DFT results

| Compound | Space group | System | Functional | Remark | Result |
|---|---|---|---|---|---|
| Mg₄NiSc₅ | P4/mmm, no. 123 | +2% [001] uniaxial strain | MACE-MPA-0 (machine-learned potential) | - | energy difference ΔE with respect to the unstrained lattice 0.624 meV/atom; uniaxial stress (tension positive) 0.475 GPa |
| Ag₂CdS₂SeSnTe | Cm, no. 8 | +2.4% [010] uniaxial strain | SOGGA | - | calculated band gap 0.00 eV |
| LiCaLuF6 | P3 | - | PBEsol | - | calculated smallest valence-to-conduction band gap at the same k-point 7.738 eV |
| CoFe₄Ga₂ | R3̄m, no. 166 | - | MACE-MPA-0 (machine-learned potential) | - | Hill-averaged shear modulus GH 70.19 GPa; E_VRH 182.5 GPa; elastic stiffness coefficient c11 289.6 GPa; elastic stiffness coefficient c12 117.2 GPa; elastic stiffness coefficient c13 73.35 GPa; elastic stiffness coefficient c33 266.0 GPa |
| HfN₂O₈Pb | P3̄, no. 147 | - | MACE-MPA-0 (machine-learned potential) | - | elastic stiffness coefficient c44 26.81 GPa; Poisson's ratio (Voigt–Reuss–Hill average) 0.275; speed of sound (longitudinal, polycrystalline) 4.175 km/s; speed of sound (shear waves, polycrystal) 2.327 km/s; θD from the mean sound velocity 334.8 K |
| Re2CrMn3 | R-3m | - | PET-OMat-S (machine-learned potential) | - | E_form -0.13 eV/atom |
| Ti3Mo | I4/mmm | - | PBEsol | doubtful: the average over energy may be far from the value at the Fermi level itself, and can even change the other way | density of states within about 0.2 eV of the Fermi energy 1.431 states/eV per atom |
| Cd₄S₅Zn | R3m, no. 160 | +1.6% (0001) biaxial strain | r2SCAN | - | electron effective mass 0.16 m₀ |